DFT results

Crystal, Symmetry, System, Theory, Calculated band gap [eV]
In4TeSeS2, "P1, no. 1", "Cm configuration, 50% heteroatomic pairs", MS0, 1.04